{"formula": "ZrGe2", "sg": "Cmcm", "case": "(131) surface, sites: 2", "xc": "RPA, on RPBE's structures", "adsorption energy of CO in the random phase approximation [eV]": -0.90}
{"formula": "Na3SmBr6", "sg": "R3", "xc": "HSE06", "remark": "4f levels left out", "calculated bandgap [eV]": 5.53}
{"formula": "BaZn11", "sg": "I41/amd", "xc": "r2SCAN", "density [g/cm³]": 7.17, "E_compound − E_competing phases [meV/atom]": 28, "E_coh per atom [eV atom⁻¹]": 1.70, "N(E_F) [per eV per atom]": 0.18}
{"formula": "YAlO₃", "sg": "#62", "case": "(100) surface", "xc": "r2SCAN", "r2SCAN molecular adsorption energy of H₂ [eV]": -0.17}
{"formula": "CrSeI", "sg": "#59", "xc": "r2SCAN+rVV10", "E_f [eV atom⁻¹]": -0.74}
{"formula": "CsCu₂Sc₃Te₆", "sg": "#12", "xc": "r2SCAN+rVV10", "average volume per atom [Å3/atom]": 29.1}
{"formula": "TiV2Ga", "sg": "Cmcm", "xc": "PBEsol", "modulus of rigidity [GPa]": 54, "Young's modulus (Y) [GPa]": 144}
{"formula": "Pd₃Te₈", "sg": "#148", "xc": "r2SCAN+rVV10", "density [g/cm³]": 8.04, "E_compound − E_competing phases [meV/atom]": 33, "E_coh per atom [eV atom⁻¹]": 3.29, "N(E_F) [per eV per atom]": 0.47}
{"formula": "La₂Si₃O₉", "sg": "#2", "xc": "an estimate of Ce³⁺'s light (r2SCAN+U ΔSCF and a learned potential's force constants)", "estimated ΔE_Stokes(Ce³⁺) [eV]": 0.41, "est. emission FWHM per band (Ce³⁺ doublet, 300 K) [meV]": 265}
{"formula": "Na₂MgGeO₄", "sg": "#7", "xc": "the study of doping limits (r2SCAN, against HSE06's band edges)", "n-type doping limit below the conduction band minimum [eV]": 0.23, "p-type doping limit above the VBM [eV]": 1.74}
{"formula": "AlSbO₃", "sg": "#148", "xc": "r2SCAN+rVV10", "magnetic moment per atom [μ_B/atom]": 0.00}
{"formula": "KLuGe₂O₆", "sg": "#15", "case": "(221̄) surface", "xc": "r2SCAN+rVV10", "surface energy σ [J/m^2]": 1.02}
{"formula": "AlSbSe3", "sg": "Cmc21", "xc": "G0W0 with spin-orbit coupling", "calculated bandgap [eV]": 2.15}
{"formula": "Bi24V2O41", "sg": "P222", "case": "Co on Bi's site", "xc": "r2SCAN, against HSE06's band edges", "donor CTL below the CB minimum [eV]": 2.18, "acceptor level above the VBM [eV]": 1.85, "deepest defect level measured from the nearest band edge [eV]": 0.95, "classical carrier capture barrier ΔE_b [eV]": 0.03}
{"formula": "Tb₂Sc₃Si₄", "sg": "#14", "xc": "r2SCAN", "average volume per atom [Å3/atom]": 20.4}
{"formula": "Li2CeCl6", "sg": "P-31m", "xc": "r2SCAN+rVV10", "modulus of rigidity [GPa]": 9, "Young's modulus (Y) [GPa]": 23}
{"formula": "PbPtBr6", "sg": "C2/c", "case": "Sb on Pt's site", "xc": "the study of a defect (r2SCAN+rVV10, against HSE06's band edges)", "ΔH_f of the defect at E_F = E_VBM + E_g/2 in its most favorable growth limit [eV]": 0.50}
{"formula": "Ti₂Mn₃Si", "sg": "#194", "case": "(0001) surface", "xc": "r2SCAN", "workfunction [eV]": 3.94}
{"formula": "BaHoAgS₃", "sg": "#12", "xc": "HSE06", "formation energy E_f of the most favorable swap defect between two different elements [eV]": 1.16}
{"formula": "TaNb₄C₄", "sg": "#87", "case": "Fᵢ", "xc": "r2SCAN", "change in total magnetic moment of the cell on adding one F atom [μB]": 0.00}
{"formula": "Ta₆₃VN₆₄", "sg": "#225", "xc": "PBEsol", "average volume per atom [Å3/atom]": 10.5}
{"formula": "Ti4ZnIn3", "sg": "P4/mmm", "xc": "r2SCAN", "calculated bandgap [eV]": 0.00}
{"formula": "Mg₇Al₂₂O₄₀", "sg": "#8", "case": "Naᵢ", "xc": "r2SCAN, against HSE06's band edges", "donor CTL below the CB minimum [eV]": 0.85, "deepest defect level measured from the nearest band edge [eV]": 0.85, "acceptor level above the VBM [eV]": 4.74}
{"formula": "Fe₄Ni₅", "sg": "#139", "xc": "r2SCAN", "elongation of the equilibrium crystal shape": 1, "Wulff shape flatness": 1, "Wulff area fraction of the main facet family [%]": 51, "average surface energy of the equilibrium crystal shape [J/m^2]": 2.327, "energy of formation for a particle 5 nanometres in size [eV atom⁻¹]": 0.125, "ECS sphericity": 0.95}